Calculated properties

| Crystal | System | Theory | Remark | Result |
|---|---|---|---|---|
| SiMe3Cl adsorbed on α-cristobalite SiO2(101) with 2.4 OSiMe3 and 2.4 OH per nm² | coverage 0.61 per nm², intact | HSE06-D3//r2SCAN+rVV10 | not checked against measurements; one of several forms of this termination | adsorption energy (negative if bound) -0.47 eV |
| N_O in low-density a-InGaZnO₄ (5.53 g/cm³) | at an O site originally bonded to Ga at 1.90 Å, Zn at 2.02 Å, In at 2.11 Å, Zn at 2.12 Å | DFT-r2SCAN | a learned potential made the glass; not checked against measurements, and a related check on crystals missed; a single hole may be bound too weakly; one site in one model | correlation energy U including structural relaxation -0.22 eV |
| Si(111) covered by 1 ML F (one per top Si atom) | etch step (*Si)3Si• + SF6(g) → (*Si)3SiF + SF5(g) (the dangling bond taking F from SF6), 1.15 nm² cell | rev-vdW-DF2//r2SCAN+rVV10 | not checked against measurements | adsorption energy of the unreacted molecule (negative = exothermic) -0.16 eV; reaction energy at infinite separation of both reactants and products -1.54 eV; reaction energy before product desorption, relative to the separated reactants -1.68 eV; desorption energy of the volatile product 0.14 eV |
| slab model of the monoclinic HfO₂ (010) surface (P21/c, free-standing, 6 cation layers) | with 1 NH3 taken up on each face per 26 Å² cell | r2SCAN+rVV10 | not checked against measurements | mean cation–NH₂ bond distance for 2-fold coordinated NH₂ at the surface 2.22 Å; average Bader charge on surface NH₂ groups coordinated to 2 metal atoms -0.57 e; average bond length of 2-fold coordinated surface O 2.03 Å; average Bader charge on surface O atoms bonded to 2 cations -1.27 e; average bond length of 3-fold coordinated surface O 2.13 Å; average Bader charge on surface O atoms bonded to 3 cations -1.32 e |
| CHCCHC(C)CHC adsorbed on the Ru(101̄1) surface | - | r2SCAN+rVV10//rev-vdW-DF2 | the same calculation in rev-vdW-DF2 missed its lab check | formation energy referenced to gas-phase CH₄ and H₂ 6.88 eV |